Calculations on Ru2CoAl3 (space group P4/mmm) with DFT (PBEsol) yield a density of electronic states g(E) within roughly 0.2 eV on either side of the Fermi level of 0.675 states/eV per atom, a G_VRH of 115.8 GPa, a modulus of elasticity (Hill average) of 293.2 GPa, an elastic modulus C11 of 325.1 GPa, an elastic modulus C12 of 145.7 GPa and an elastic modulus C13 of 149.2 GPa. With hybrid DFT (HSE06), we obtain for the Pd-Mg-Al compound Pd4Mg3Al (space group I4/mmm, no. 139) a density of electronic states g(E) within roughly 0.2 eV on either side of the Fermi level of 0.318 states/eV per atom.